Computed values

[r²SCAN with HSE06's opening] amorphous SiO₂/largely crystalline HfO₂ with an oxide layer whose cations are 75% Mg and 25% Ca (remark: a learned potential made the glass): theoretical band gap E_g of the slab = 4.943 eV
[r²SCAN+rVV10] monoclinic TiS₃ (001) covered by cubic In₂O₃ (100): ideal work of separation (W_sep) = 0.34 J m⁻², minimum interfacial distance = 1.56 Å, interface dipole = 0.45 eV
[r²SCAN with HSE06 band edges] CaGe on Si(001): electron injection barrier = 0.47 eV, hole injection barrier = 0.65 eV
[r²SCAN+rVV10 with HSE06 band edges] R-3m PtCoO2(0001) on Fm-3m CdO(100) (remark: this method failed a lab check: a barrier's change between two metals on one substrate): electron injection barrier = -1.23 eV, hole injection barrier = 2.11 eV
[DFT-HSE06] substitutional Te on the Ge site at the NiGe(101)/Ge(111) interface, 1.79×10¹⁴/cm² (remark: the reference site may not be converged; an idealized interface; the same calculation in r2SCAN failed its lab check): solute segregation energy ΔE_seg referenced to a bulk-like site in Ge = -2.69 eV, segregation energy E_seg from the NiGe interior = -1.23 eV, impurity energy in bulk NiGe relative to bulk germanium = -1.46 eV
[r²SCAN with HSE06 band edges] RhBi/α-Ga₂O₃ (0001) (remark: this method failed its lab check): electron injection barrier = 1.24 eV, hole injection barrier = 3.38 eV
[r²SCAN+rVV10 with HSE06 band edges] cubic ScAl₃ (100)/tetragonal AgAlS₂ (101) stack (remark: this method failed a lab check: a barrier's change between two metals on one substrate): electron injection barrier = 1.34 eV, hole injection barrier = 1.86 eV
[HSE06 with spin–orbit coupling] Zn0.0625Mg0.9375S/ZnS0.1875Se0.6875Te0.125 on GaAs(001): CBO (ZnS₀.₁₈₇₅Se₀.₆₈₇₅Te₀.₁₂₅ relative to Zn₀.₀₆₂₅Mg₀.₉₃₇₅S) = -0.490 eV, VBO (Zn₀.₀₆₂₅Mg₀.₉₃₇₅S relative to ZnS₀.₁₈₇₅Se₀.₆₈₇₅Te₀.₁₂₅) = -1.751 eV, theoretical E_g(Zn₀.₀₆₂₅Mg₀.₉₃₇₅S) = 4.382 eV, theoretical E_g(ZnS₀.₁₈₇₅Se₀.₆₈₇₅Te₀.₁₂₅) = 2.141 eV
[HSE06 with spin–orbit coupling] SiGe (Ge fraction 0.96875)/ZnSeTe (Te fraction 0.1875) interface on a (110) Ge substrate: VBO (Si₀.₀₃₁₂₅Ge₀.₉₆₈₇₅ relative to ZnSe₀.₈₁₂₅Te₀.₁₈₇₅) = 1.160 eV, theoretical E_g(Si₀.₀₃₁₂₅Ge₀.₉₆₈₇₅) = 0.724 eV, theoretical E_g(ZnSe₀.₈₁₂₅Te₀.₁₈₇₅) = 2.020 eV
[r²SCAN with HSE06 band edges] crystalline NbScN₂ on top of ZrO₂, with 7 interfacial O atoms per nm² (remark: a learned potential made the glass; doubtful): hole injection barrier = 3.248 eV
[r²SCAN+rVV10 with HSE06 band edges] tetragonal ZnSnSb₂ (110)/cubic Cs₂TeCl₆ (110) interface: VBO (ZnSnSb₂ relative to Cs₂TeCl₆) = 2.64 eV, CBO (ZnSnSb₂ relative to Cs₂TeCl₆) = -0.19 eV
[r²SCAN+rVV10] tetragonal InGaSb₂ (100) [zincblende (110)] covered by tetragonal SrAu₂O₄ (112): ideal work of separation (W_sep) = 2.47 J m⁻², minimum interfacial distance = 1.85 Å, interface dipole = 0.87 eV